| formula | space group | system | method | remark | result |
|---|---|---|---|---|---|
| La2Ru2Al | C2/c | (100) surface | r2SCAN | - | E_surf 1.14 J m-2 |
| orthorhombic Cs3(HF2)2I | Amm2 | - | perturbation theory for the dielectric response (r2SCAN) | - | clamped-ion dielectric constant ε∞ for polaron modeling 2.50 |
| orthorhombic Th3Rh | Pnma | (010) facet | r2SCAN | - | E_surf 1.25 J m-2 |
| hexagonal copper(II) selenide (CuSe) | P-6m2 | (11-20) facet | r2SCAN | - | workfunction 5.34 eV |
| monoclinic sodium orthothioborate (Na3BS3) | C2/c | - | r2SCAN | - | calculated density 2.04 g/cm³; formation energy with respect to competing phases -64 meV/atom; atomization energy per atom 3.74 eV per atom |
| tetragonal CsLaBe4N4 | P4/mcc | - | HSE06 | - | theoretical minimum direct energy gap 2.35 eV |
| NaScTiO4 | Pnma | F on O's site | the study of a defect in HSE06 (on r2SCAN+rVV10's structures) | - | HSE06 donor transition level of the dopant below the conduction-band minimum 0.52 eV |
| CdTe, doped with 10^20.7 cm⁻³ Ag, grown at 1000 °C with anion share 1 | - | - | HSE (33% exact exchange) defect energies in mass action | - | log10 of the hole concentration in cm⁻³ 19.65; log10 of the solubility limit in cm⁻³ 21.02; thermodynamic supersaturation -0.0517 eV |
| blue gold (AuIn2) | - | - | r2SCAN+rVV10 | - | net spin moment 0.00 Bohr magnetons per atom |
| Ga-doped Ge (10^19.88 cm⁻³) grown at 700 °C | - | - | VASP (PBEsol with hybrid band edges) | an upper limit | compensating charge density (log10 of the value in cm⁻³) 12 |
| TaON | P21 | - | r2SCAN | - | formation energy per atom -2.08 eV per atom |
| orthorhombic OsPtSi | Pnma | (010) facet | r2SCAN | - | workfunction 5.14 eV |
| rhombohedral Ti2WAl2C4 | R-3m | - | r2SCAN | - | net spin moment 0.00 Bohr magnetons per atom |
| Cu(111) surface under −1% strain at 150 °C and 100 Pa | - | - | Our DFT code (PBE) | counted from water less hydrogen | energy of adsorbed oxygen 1.02 eV |
| AlSbO4 | R32 | - | HSE06 | - | theoretical band gap Eg 3.72 eV |
| tetragonal K3Pb2F11 | I4/m | - | HSE06 | - | theoretical minimum direct energy gap 5.03 eV |